{"compound": "ZrSiC2", "space_group": "P3m1", "system": "P incorporated on the C sublattice (P_C) (site 6 of 6), site fraction 1/18", "method": "PET-OMat-S (machine-learned potential)", "substitutional energy [eV]": -1.59}
{"compound": "Ti2CN", "space_group": "P4/mmm", "system": "Sn incorporated on the Ti sublattice (Sn_Ti) (next to 2 C and 4 N), site fraction 1/16", "method": "r²SCAN", "substitutional energy [eV]": 6.39}
{"compound": "zincblende ZnS", "space_group": "F-43m", "system": "Cl incorporated on the S sublattice (Cl_S), site fraction 1/16", "method": "GGA-PBE", "substitutional energy [eV]": 1.53}
{"compound": "MgSnSb2", "space_group": "R3m", "system": "B substituting for Sn, 1 in 7", "method": "r²SCAN", "substitutional energy [eV]": 2.17}
{"compound": "GaAlNP", "space_group": "P3m1", "system": "C substituting for N, 1 in 9", "method": "MACE-MPA-0 (machine-learned potential)", "substitutional energy [eV]": 2.18}
{"compound": "Na2Au", "space_group": "I4/mcm", "system": "Cd substituting for Na, 1 in 16", "method": "DFT-LDA", "substitutional energy [eV]": 0.02}
{"compound": "MgAg3", "space_group": "I4/mmm", "system": "Cu incorporated on the Mg sublattice (Cu_Mg), site fraction 1/8", "method": "DFT-LDA", "remark": "doubtful: it includes the strain energy of another functional's geometry", "substitutional energy [eV]": 1.27}
{"compound": "A15 Mo3Si", "system": "Ga incorporated on the Si sublattice (Ga_Si), site fraction 1/8", "method": "GGA-PBE", "substitutional energy [eV]": 0.56}
{"compound": "HfZrN2", "space_group": "P4/mmm", "system": "F substituting for N (next to 2 Hf and 4 Zr), 1 in 16", "method": "GGA-PBEsol", "substitutional energy [eV]": 0.77}
{"compound": "wurtzite CdSe", "space_group": "P6_3mc", "system": "Te incorporated on the Se sublattice (Te_Se), site fraction 1/18", "method": "DFT-LDA", "remark": "doubtful: it includes the strain energy of another functional's geometry", "substitutional energy [eV]": 0.46}
{"compound": "MnP-type NiSi", "system": "Ge incorporated on the Si sublattice (Ge_Si), site fraction 1/16", "method": "GGA-PBE", "substitutional energy [eV]": 0.49}
{"compound": "SnSi2Ge3", "space_group": "P3m1", "system": "Bi substituting for Si (site 2 of 2), 1 in 8", "method": "LAK", "substitutional energy [eV]": 1.05}
{"compound": "SiC", "space_group": "Cm", "system": "B incorporated on the Si sublattice (B_Si) (site 3 of 4), site fraction 1/16", "method": "WC", "remark": "doubtful: it includes the strain energy of another functional's geometry", "substitutional energy [eV]": 1.62}
{"compound": "willemite-II Si3N4", "system": "Bi incorporated on the Si sublattice (Bi_Si), site fraction 1/12", "method": "r²SCAN+D3(BJ)", "remark": "doubtful: it includes the strain energy of another functional's geometry", "substitutional energy [eV]": 7.34}
{"compound": "TiSnS4", "space_group": "P-3m1", "system": "As incorporated on the S sublattice (As_S) (next to 3 Ti), -1.2% biaxial strain in the (0001) plane, 1/16 doping", "method": "GGA-PBE", "remark": "doubtful: it includes the strain energy of another functional's geometry", "substitutional energy [eV]": 2.12}
{"compound": "TiSn2S6", "space_group": "C2/m", "system": "Bi incorporated on the Sn sublattice (Bi_Sn), site fraction 1/6", "method": "DFT-LDA", "substitutional energy [eV]": 0.98}
{"compound": "Ni8GeSi3", "space_group": "Pm", "system": "Co incorporated on the Ni sublattice (Co_Ni) (site 5 of 8), site fraction 1/16", "method": "GGA-PBEsol", "substitutional energy [eV]": 0.05}
{"compound": "TiTaW2Mo4", "space_group": "R-3m", "system": "Hf substituting for Ti, 1 in 4", "method": "PET-OMat-S (machine-learned potential)", "substitutional energy [eV]": 0.35}
{"compound": "Hf2ZrS5Se", "space_group": "P3m1", "system": "Cl incorporated on the Se sublattice (Cl_Se), site fraction 1/4", "method": "PET-OMat-S+D3(BJ) (machine-learned potential)", "substitutional energy [eV]": -0.98}
{"compound": "TaSi2", "space_group": "P3_212", "system": "Al incorporated on the Si sublattice (Al_Si), site fraction 1/18", "method": "GGA-PBE", "remark": "doubtful: it includes the strain energy of another functional's geometry", "substitutional energy [eV]": 0.15}
{"compound": "theta-Al2Cu", "space_group": "I4/mcm", "system": "Pd incorporated on the Cu sublattice (Pd_Cu), site fraction 1/8", "method": "r²SCAN", "substitutional energy [eV]": -1.11}
{"compound": "TaNbN2", "space_group": "Cmc2_1", "system": "Hf incorporated on the Ta sublattice (Hf_Ta), site fraction 1/8", "method": "MACE-MPA-0 (machine-learned potential)", "substitutional energy [eV]": -0.60}
{"compound": "SiGe", "space_group": "Cm", "system": "As incorporated on the Ge sublattice (As_Ge) (site 3 of 6), site fraction 1/18", "method": "DFT-LDA", "remark": "doubtful: it includes the strain energy of another functional's geometry", "substitutional energy [eV]": 0.31}
{"compound": "GeSi3O8", "space_group": "Cmmm", "system": "Ga substituting for Si (site 2 of 2), 1 in 6", "method": "MACE-MPA-0 (machine-learned potential)", "substitutional energy [eV]": 3.62}
{"compound": "t-Se", "system": "As at a substitutional site (As_Se), site fraction 1/27", "method": "PET-OMat-S+D3(BJ) (machine-learned potential)", "substitutional energy [eV]": 0.31}
{"compound": "inverse spinel Mg2SnO4", "space_group": "Imma", "system": "In incorporated on the Sn sublattice (In_Sn), site fraction 1/4", "method": "GGA-PBE", "substitutional energy [eV]": 2.43}
{"compound": "Ga4Te3Se", "space_group": "P-3m1", "system": "P substituting for Te (site 3 of 3), 1 in 18", "method": "DFT-LDA", "remark": "doubtful: it includes the strain energy of another functional's geometry", "substitutional energy [eV]": 0.62}
{"compound": "ZrTi2N3", "space_group": "C2/m", "system": "Bi incorporated on the Ti sublattice (Bi_Ti), site fraction 1/10", "method": "RPBE", "remark": "doubtful: it includes the strain energy of another functional's geometry", "substitutional energy [eV]": 7.57}
{"compound": "cryolite-type Na3ScCl6", "system": "Ti incorporated on the Sc sublattice (Ti_Sc), site fraction 1/4", "method": "GGA-PBE", "substitutional energy [eV]": 2.31}
{"compound": "LiPt7", "space_group": "Fm-3m", "system": "Ni incorporated on the Pt sublattice (Ni_Pt) (next to 2 Li and 10 Pt), site fraction 1/28", "method": "vdW-DF-C09", "remark": "doubtful: it includes the strain energy of another functional's geometry", "substitutional energy [eV]": 0.25}
{"compound": "Sn3N4", "space_group": "P31c", "system": "O substituting for N (site 4 of 4), 1 in 16", "method": "r²SCAN", "substitutional energy [eV]": -2.34}
{"compound": "Ir4In5Ga3", "space_group": "P-43m", "system": "Sn incorporated on the Ga sublattice (Sn_Ga), site fraction 1/6", "method": "PET-OMat-S (machine-learned potential)", "substitutional energy [eV]": -0.04}